[r²SCAN+U] CoTi3Sn2(PO4)6 (space group P1): single-crystal elastic constant C24 = -3.9 GPa, single-crystal elastic constant C25 = -3.2 GPa, single-crystal elastic constant C26 = -0.3 GPa, single-crystal elastic constant C34 = 0.4 GPa, single-crystal elastic constant C35 = 0.1 GPa, single-crystal elastic constant C36 = 0.0 GPa
[r²SCAN+rVV10 shifted to the HSE06 gap] Ba8Te4Se3S (space group R-3m, no. 166): computed absorption onset relative to the band gap = 0.33 eV, absorption threshold for vertical transitions at α = 10 μm⁻¹ = 2.97 eV, coefficient of direct absorption for 589 nm light = 0.00 per μm, ideal solar cell efficiency for a 0.5 μm thick absorber with direct absorption only = 7.6 %